Calculated properties

DFT (r2SCAN) run on amorphous indium-gallium oxide (2:1 In:Ga), In atom (neighbours O at 2.04, 2.06, 2.14, 2.28 and 2.30 Å; nearest metal Ga at 3.29 Å; 5.08 Å from the defect) at an O vacancy (charge +1; the missing O was bonded to 1 In and 2 Ga; nearest metals Ga at 2.1 Å, Ga at 2.5 Å, In at 2.6 Å, In at 3.3 Å and Ga at 3.3 Å) (remark: not checked against measurements; a learned potential made the glass; it may ionize in a larger cell; this method's Ga and In couplings were 30 to 70% too small in two measured radicals; the isotropic part lacks core polarization; this form is never the stable one in HSE06) finished: isotropic ¹¹⁵In hyperfine coupling = 259 MHz, principal ¹¹⁵In hyperfine value (smallest in size) = 255 MHz, principal ¹¹⁵In hyperfine value (middle in size) = 256 MHz, principal ¹¹⁵In hyperfine value (largest in size) = 265 MHz